Simulation summary

According to MACE-MPA-0 (machine-learned potential), tetragonal ordered Mg0.5Hg0.5SnP2 [I-4] (-1.6% strain applied along the [001] axis) (remark: without LO-TO splitting) has a maximum zone-center phonon frequency (no LO-TO splitting) of 346 cm-1.
At the GGA-PBEsol level, trigonal cobalt copper tungsten phosphide CoCuW2P4 [P-3m1] (remark: without LO-TO splitting) shows a maximum zone-center phonon frequency (no LO-TO splitting) of 396 cm-1.
According to HSE06+D3, gamma-H4NBr (-0.75% strain applied along the [100] axis) (remark: without LO-TO splitting) has a maximum zone-center phonon frequency (no LO-TO splitting) of 3297 cm-1. Experiment gives unstrained H4NBr (phase II, disordered cubic (CsCl type), P-43m) a highest zone-centre phonon of 3135 cm⁻¹ (single crystal, 300 K, F2 N-H stretch (nu3), highest Raman-active fundamental, Raman scattering).
According to r²SCAN, Cs2RbWCl6 [Fm-3m] (remark: without LO-TO splitting) has a maximum zone-center phonon frequency (no LO-TO splitting) of 328 cm-1.
According to GGA-PBEsol, cubic Sc-Ag-Ga compound Sc2AgGa [Fm-3m] (remark: without LO-TO splitting) has a maximum zone-center phonon frequency (no LO-TO splitting) of 214 cm-1.
According to GGA-PBEsol, tetragonal Cs2TiBr5I [I4mm] (remark: without LO-TO splitting) has a maximum zone-center phonon frequency (no LO-TO splitting) of 251 cm-1.
According to r²SCAN, trigonal LaHfSbO6 [P312] (remark: without LO-TO splitting) has a maximum zone-center phonon frequency (no LO-TO splitting) of 660 cm-1.
At the PET-OMAD-S (machine-learned potential) level, La4AsTe3 [Cmmm] (remark: without LO-TO splitting) shows a maximum zone-center phonon frequency (no LO-TO splitting) of 156 cm-1.
According to EAM (force field), cubic Ti-Cu-Al compound TiCuAl6 [Fm-3m] (remark: without LO-TO splitting) has a maximum zone-center phonon frequency (no LO-TO splitting) of 323 cm-1.
According to r²SCAN, orthorhombic Sc-Ni-Cu compound Sc3NiCu2 [Cmmm] (under 8 GPa pressure) (remark: without LO-TO splitting) has a maximum zone-center phonon frequency (no LO-TO splitting) of 266 cm-1.
According to HSE, monoclinic ordered PbSnSeTe0.5S0.5 [Cm] (uniaxial [010] strain of +1.6%, laterally clamped) (remark: without LO-TO splitting) has a maximum zone-center phonon frequency (no LO-TO splitting) of 178 cm-1.
According to GGA-PBEsol, tetragonal W-Pt-Ag compound WPtAg [P4/nmm] ((001) plane strained biaxially by -2.4%) (remark: without LO-TO splitting) has a maximum zone-center phonon frequency (no LO-TO splitting) of 222 cm-1.